Simulation summary

## bare TiO2(101) (anatase), gain peak (mostly the Mo-O stretch of O bonded to Mo) in the infrared difference spectrum (after less before, reacting groups only, field normal to the surface, 20 cm-1 line width) of the step MoO2Cl2 → MoO2Cl* + Cl*, 1.2 nm² surface cell
r2SCAN+rVV10 results
remark: not checked against measurements; the product may have lower forms
infrared intensity per cell of a single line as high as the gain peak: 53 km/mol

## a-SiO2 surface at a coverage of 4.1 OH/nm², gain peak (mostly the Si-O stretch of O bonded to Hf and Si; the higher in wavenumber of 2 such) in the infrared difference spectrum (after less before, reacting groups only, field normal to the surface, 20 cm-1 line width) of the step (O)2HfCl2* + H2O → (O)2HfCl(OH)* + HCl (earlier: HfCl4 binds at O-H and loses Cl as HCl, then the grafted group loses Cl as HCl to another O-H), 1.5 nm² surface cell
r2SCAN+rVV10 results
remark: not checked against measurements; one small patch, and a learned potential made the glass; the product may have lower forms
infrared intensity per cell of a single line as high as the gain peak: 94 km/mol

## GaAs(110) (bare), gain peak (mostly the antisymmetric C-H stretch of CH3 bonded to Si) in the infrared difference spectrum (after less before, reacting groups only, field normal to the surface, 20 cm-1 line width) of the step SiMe3(NMe2) → SiMe3* + NMe2*, 1.4 nm² surface cell
r2SCAN+rVV10 results
remark: not checked against measurements; the product may have lower forms
infrared intensity per cell of a single line as high as the gain peak: 10 km/mol

## pristine Ru(0001), gain peak (mostly the symmetric C-H stretch of CH2 bonded to C and three Ru) in the infrared difference spectrum (after less before, reacting groups only, field normal to the surface, 20 cm-1 line width) of the step ZnEt2 → ZnEt* + Et*, 1.0 nm² surface cell
r2SCAN+rVV10 results
remark: not checked against measurements; the product may have lower forms
infrared intensity per cell of a single line as high as the gain peak: 2.1 km/mol

## 4H-SiC(0001) with one Si–OH bond at every outermost Si atom, gain peak (mostly the antisymmetric C-H stretch of CH3 bonded to N; the 2nd highest in wavenumber of 3 such) in the infrared difference spectrum (after less before, reacting groups only, field normal to the surface, 20 cm-1 line width) of the step O-H* + Hf(NMe2)4 → O-Hf(NMe2)3* + HNMe2, 1.0 nm² surface cell
r2SCAN+rVV10 results
remark: not checked against measurements; an idealized termination; the product may have lower forms
infrared intensity per cell of a single line as high as the gain peak: 11 km/mol

## clean 2×1-reconstructed Si(001) surface, gain peak (mostly the umbrella of CH3 bonded to Si) in the infrared difference spectrum (after less before, reacting groups only, field normal to the surface, 20 cm-1 line width) of the step SiH3CH3(g) → SiH2CH3* + H* (at the two atoms of one dimer (bare Si and bare Si)), 2.4 nm² surface cell
r2SCAN+rVV10 results
remark: not checked against measurements; the product may have lower forms
infrared intensity per cell of a single line as high as the gain peak: 1.6 km/mol

## hydroxylated alpha-Al2O3 (1-102) carrying 4.1 × 10¹⁴ terminal and 4.1 × 10¹⁴ bridging OH per cm², gain peak (mostly the bend of OH bonded to three Al; the highest in wavenumber of 3 such) in the infrared difference spectrum (after less before, reacting groups only, field normal to the surface, 20 cm-1 line width) of the step O-H* + HfCl4 → O-HfCl3* + HCl, 1.2 nm² surface cell
r2SCAN+rVV10 results
remark: not checked against measurements; the product may have lower forms
infrared intensity per cell of a single line as high as the gain peak: 17 km/mol

## pristine Mo(110), gain peak (mostly the wag of CH2 bonded to C and S) in the infrared difference spectrum (after less before, reacting groups only, field normal to the surface, 20 cm-1 line width) of the step EtSH → SEt* + H* (EtSH dissociates at a bond to H), 1.1 nm² surface cell
r2SCAN+rVV10 results
remark: not checked against measurements; the product may have lower forms
infrared intensity per cell of a single line as high as the gain peak: 9.1 km/mol

## hydroxylated monoclinic HfO2(-111) with terminal and bridging OH densities of 2.3 and 2.3 nm⁻² respectively, gain peak (mostly the O-H stretch of hydrogen-bonded OH bonded to two Hf; the higher in wavenumber of 2 such) in the infrared difference spectrum (after less before, reacting groups only, field normal to the surface, 20 cm-1 line width) of the step O-H* + O-Hf(OH)3* → (O)2Hf(OH)2* + H2O (earlier: HfCl4 binds at O-H and loses Cl as HCl, then H2O replaces the grafted group's Cl with OH, releasing HCl (three times)), 1.3 nm² surface cell
r2SCAN+rVV10 results
remark: not checked against measurements; the product may have lower forms
infrared intensity per cell of a single line as high as the gain peak: 12 km/mol

## amorphous InGaZnO4 with 6.9 OH per nm², gain peak (mostly the O-H stretch of hydrogen-bonded OH bonded to Ga and In) in the infrared difference spectrum (after less before, reacting groups only, field normal to the surface, 20 cm-1 line width) of the step O-H* + AlMe3 → O-AlMe2* + CH4, 1.2 nm² cell
r2SCAN+rVV10 results
remark: not checked against measurements; one small patch, and a learned potential made the glass; the product may have lower forms
infrared intensity per cell of a single line as high as the gain peak: 9.8 km/mol

## Ge(100)-(2×1), with one H on each dimer atom, gain peak (mostly the N-C stretch of CH3 bonded to N) in the infrared difference spectrum (after less before, reacting groups only, field normal to the surface, 20 cm-1 line width) of the step Ge-H* + Hf(NEtMe)4 → Ge-NEtMe* + HfH(NEtMe)3, 1.3 nm² cell
r2SCAN+rVV10 results
remark: not checked against measurements; the product may have lower forms
infrared intensity per cell of a single line as high as the gain peak: 10 km/mol

## pristine Al(111), gain peak (mostly the umbrella of CH3 bonded to Al) in the infrared difference spectrum (after less before, reacting groups only, field normal to the surface, 20 cm-1 line width) of the step SiMe3* → SiMe2* + Me* (earlier: SiMe3(NMe2) dissociates at its bond to NMe2), 1.1 nm² surface cell
r2SCAN+rVV10 results
remark: not checked against measurements; the product may have lower forms
infrared intensity per cell of a single line as high as the gain peak: 3.7 km/mol

## pristine Ir(111), gain peak (mostly the umbrella of CH3 bonded to Si) in the infrared difference spectrum (after less before, reacting groups only, field normal to the surface, 20 cm-1 line width) of the step SiHMe3 → SiMe3* + H*, 1.0 nm² surface cell
r2SCAN+rVV10 results
remark: not checked against measurements; the product may have lower forms
infrared intensity per cell of a single line as high as the gain peak: 4.0 km/mol